Computed values

Task: estimate the r2SCAN result for a neutral silicon-on-cobalt antisite defect (Si$_{\mathrm{Co}}$) (next to 2 Si and 6 V) in VCoSi [R$\bar{3}$m, No. 166] (periodic cell with 24 atoms).
Answer: average outward relaxation of the first-neighbor shell around the defect 0.011 angstrom and maximum host-atom displacement 0.094 angstrom

Q: What does r2SCAN give for a neutral vacancy on the platinum sublattice (V$_{\mathrm{Pt}}$) (site 4 of 4) in Pt$_8$PdAl$_2$ [P$\bar{1}$, No. 2] (periodic cell with 33 atoms)?
A: The density of states within about 0.4 eV of the Fermi energy is 0.670 states/eV per atom.